Calculated properties

| Crystal | System | Theory | Remark | Result |
|---|---|---|---|---|
| thermal ALD growth of IrAl (IrF6 → Al(N(CH3)2)3 → H2) on IrAl(110) with mixed Al/Ir termination | doses: 10 Pa for 2 s then 100 Pa for 10 s then 100 Pa for 10 s, with 5 s purges | a mean-field microkinetic model on optB88-vdW//rev-vdW-DF2 (worse than guessing on published processes) | this model missed its lab check; saturation is unsure, as dense layers rebuild the surface; self-limited growth, off the film's composition; the amount may depend on the film's assumed reach; the outcome rests on a by-product's vapour pressure, which is very unsure | net growth per cycle (GPC) of Al at 400 °C 2.3 atoms/nm²; net growth per cycle (GPC) of Ir at 400 °C 3.5 atoms/nm² |
| thermal ALD, film: Al3Ti, starting surface: Al3Ti(110), Al-terminated, pulse sequence: TiF4, AlCl3, H2 | doses: 10 Pa for 2 s then 100 Pa for 10 s then 100 Pa for 10 s, with 5 s purges | a mean-field microkinetic model on optB88-vdW//rev-vdW-DF2 (worse than guessing on published processes) | this model missed its lab check; saturation is unsure, as dense layers rebuild the surface; no growth of Al3Ti, with solid AlF3 favoured; that may be false, as this functional puts deposition too far uphill | net growth per cycle (GPC) of Al at 100 °C 0.00 atoms/nm²; net growth per cycle (GPC) of Ti at 100 °C 0.00 atoms/nm² |
| thermal ALD of RuAl on Al-terminated RuAl(100) from RuF5, then AlH3(N(CH3)3) | doses: 10 Pa for 2 s then 100 Pa for 10 s, with 5 s purges | a mean-field microkinetic model on r2SCAN+rVV10//rev-vdW-DF2 (worse than guessing on published processes) | this model missed its lab check; some by-products' volatility is assumed; saturation is unsure, as dense layers rebuild the surface; no growth of RuAl, with solid AlF3 favoured; that may be false, as this functional puts deposition too far uphill; the co-reactant alone keeps depositing its own metal; a gap in growth may be false, as a full layer can jam in the model | net growth per cycle (GPC) of Al at 300 °C 0.00 atoms/nm²; net growth per cycle (GPC) of Ru at 300 °C 0.00 atoms/nm² |
| thermal ALD of RhAl on Al/Rh-terminated RhAl(110) from RhCl3, then AlI3, then H2 | doses: 10 Pa for 2 s then 100 Pa for 10 s then 100 Pa for 10 s, with 5 s purges | a mean-field microkinetic model on r2SCAN+rVV10//rev-vdW-DF2 (worse than guessing on published processes) | this model missed its lab check; growth from the precursor alone may be false; saturation is unsure, as dense layers rebuild the surface; self-limited growth | net growth per cycle (GPC) of Al at 200 °C 1.6 atoms/nm²; net growth per cycle (GPC) of Rh at 200 °C 1.6 atoms/nm² |
| Al3Sc-on-Al3Sc(111) thermal ALD (Al/Sc-terminated starting surface, ScCl3 pulse, then AlI3 pulse, then H2 pulse) | doses: 10 Pa for 2 s then 100 Pa for 10 s then 100 Pa for 10 s, with 5 s purges | a mean-field microkinetic model on r2SCAN+rVV10//rev-vdW-DF2 (worse than guessing on published processes) | this model missed its lab check; etching; that may be false, as this functional puts deposition too far uphill | net growth per cycle (GPC) of Al at 400 °C -0.85 atoms/nm²; net growth per cycle (GPC) of Sc at 400 °C -0.28 atoms/nm² |
| thermal ALD process for Al3Ta with TaCl5 as the first precursor and Al(CH3)3 as the second reactant on Al-terminated Al3Ta(110) | doses: 10 Pa for 2 s then 100 Pa for 10 s, with 5 s purges | a mean-field microkinetic model on optB88-vdW//rev-vdW-DF2 (worse than guessing on published processes) | this model missed its lab check; saturation is unsure, as dense layers rebuild the surface; self-limited growth, off the film's composition, with solid TaC favoured; not yet steady | net growth per cycle (GPC) of Al at 200 °C 0.00 atoms/nm²; net growth per cycle (GPC) of Ta at 200 °C 0.19 atoms/nm²; net growth per cycle (GPC) of Al at 300 °C 0.017 atoms/nm²; net growth per cycle (GPC) of Ta at 300 °C 0.21 atoms/nm² |
| CoAl thermal ALD on Al/Co-terminated CoAl(110) using sequential pulses of Co(acac)2, Al(CH3)3 and H2 | doses: 10 Pa for 2 s then 100 Pa for 10 s then 100 Pa for 10 s, with 5 s purges, acac: acetylacetonate | a mean-field microkinetic model on RPBE//rev-vdW-DF2 (worse than guessing on published processes) | this model missed its lab check; the model has no sink for the precursor's carbon, so any that stays limits growth; no growth of CoAl, with solid C favoured; that may be false, as this functional puts deposition too far uphill | net growth per cycle (GPC) of Al at 100 °C 0.00 atoms/nm²; net growth per cycle (GPC) of Co at 100 °C 0.00 atoms/nm² |
| thermal ALD of TiAl on Al-terminated γ-TiAl(110) using sequential pulses of TiI4, Al(CH3)3 and H2 | doses: 10 Pa for 2 s then 100 Pa for 10 s then 100 Pa for 10 s, with 5 s purges | a mean-field microkinetic model on r2SCAN+rVV10//rev-vdW-DF2 (worse than guessing on published processes) | this model missed its lab check; saturation is unsure, as dense layers rebuild the surface; the slab's lower magnetic state isn't used; no growth of TiAl, with solid TiC favoured; that may be false, as this functional puts deposition too far uphill; not yet steady; the outcome rests on a by-product's vapour pressure, which is very unsure | net growth per cycle (GPC) of Al at 200 °C 0.031 atoms/nm²; net growth per cycle (GPC) of Ti at 200 °C 0.00 atoms/nm² |